DFT results

GGA-PBE predicts that a Sn_Al center (next to 3 As and 1 Sb) in ordered AlAs0.5Sb0.5 [R3m] (1 in 14) (remark: doubtful) has a ΔE_sub of 0.9 eV.
GGA-PBE predicts that an Al_Hg center in MgPtHgSi [P63mc] (1 in 8) has a ΔE_sub of -1.3 eV.
GGA-PBE gives a Pb_Sn center in zinc hexafluorostannate [Pm] (1 in 4) a ΔE_sub of 2.7 eV.
r²SCAN gives Cd substituting for Al in Sc2InAlN4 [Pmm2] (1 in 4) a ΔE_sub of 4.0 eV.
MACE-MPA-0+D3(BJ) (machine-learned potential) gives a Cl_S center in 2H-tungsten disulfide (under +2.4% of biaxial strain in the (0001) plane, 1 in 16) a ΔE_sub of 0.6 eV.
GGA-PBEsol gives a Ga_Zn center in sodium zinc antimonide [P4/nmm] (1 in 8) a ΔE_sub of 0.2 eV.
SevenNet-l3i5 (machine-learned potential) gives an Ag_Cu center in PtCuAl4 [P4/mmm] (1 in 4) a ΔE_sub of 0.3 eV.
DFT-LDA gives Sb substituting for Bi in BiSeI [Pnma] (1 in 8) (remark: doubtful: it includes the strain energy of another functional's geometry) a ΔE_sub of 0.3 eV.
r²SCAN predicts that a Ge_Si center (site 1 of 2) in Sr3LaSi8 [R32] (1 in 16) has a ΔE_sub of -0.1 eV.
PBE+D3(BJ) gives In substituting for Mo (site 3 of 3) in Mo3ReS8 [Pmm2] (1 in 6) a ΔE_sub of 5.1 eV.
PET-OMat-S (machine-learned potential) predicts that a Bi_Pt center (site 1 of 5) in ordered PtS0.4Se1.6 [P1] (1 in 10) (remark: doubtful: it includes the strain energy of another functional's geometry) has a ΔE_sub of 1.3 eV.
GGA-PBE predicts that an In_Ge center in rhombohedral cesium germanium tribromide (1 in 7) (remark: doubtful: it includes the strain energy of another functional's geometry) has a ΔE_sub of -0.1 eV.
GGA-PBE predicts that a Mn_Co center in CoAl7 [P-1] (1 in 4) (remark: doubtful: it includes the strain energy of another functional's geometry) has a ΔE_sub of 0.3 eV.
rSCAN gives a Cr_Fe center in iron indium sulfide [I41/amd] (1 in 4) (remark: doubtful: it includes the strain energy of another functional's geometry) a ΔE_sub of -0.2 eV.
MACE-MPA-0 (machine-learned potential) predicts that an Al_C center (site 2 of 2) in GeC3O8 [C2] (1 in 6) has a ΔE_sub of -5.9 eV.
vdW-DF-C09 gives a Hg_In center (site 2 of 2) in epsilon-indium monoselenide (1 in 16) (remark: doubtful: it includes the strain energy of another functional's geometry) a ΔE_sub of 0.9 eV.
SCAN predicts that an As_Si center (10-fold site) in CoCuSi4 [R-3m] (under +4.5% of biaxial strain in the (0001) plane ({111} on the underlying cubic axes), 1 in 16) (remark: doubtful: it includes the strain energy of another functional's geometry) has a ΔE_sub of 0.3 eV.
optB88-vdW gives an In_Nb center (site 2 of 2) in ordered NbW0.5Mo0.5S4 [Pmm2] (1 in 4) a ΔE_sub of 4.3 eV.
r²SCAN predicts that Ga substituting for Pt in Cs2PtI6 [Fm-3m] (1 in 4) has a ΔE_sub of -0.2 eV.
PET-OMAD-S (machine-learned potential) predicts that P substituting for S (site 5 of 6) in HgZn2S3 [P3m1] (1 in 18) has a ΔE_sub of 1.4 eV.
r²SCAN+rVV10 gives a Ta_Nb center in HfNbS4 [P-3m1] (1 in 4) (remark: doubtful: it includes the strain energy of another functional's geometry) a ΔE_sub of -0.1 eV.
r²SCAN gives In substituting for Mg in MgZnO2 [P3m1] (under -1.5% of biaxial strain in the (0001) plane, 1 in 9) (remark: doubtful: it includes the strain energy of another functional's geometry) a ΔE_sub of 4.1 eV.
MACE-MPA-0 (machine-learned potential) gives a Bi_Sn center in ordered Si0.5Ge0.25Sn0.25 [R3m] (1 in 7) a ΔE_sub of 0.7 eV.
PET-MAD-S 1.6 (machine-learned potential) predicts that a vanadium atom occupying a tantalum lattice site in TaNbO5 [P2/m] (1 in 4) has a ΔE_sub of 2.7 eV.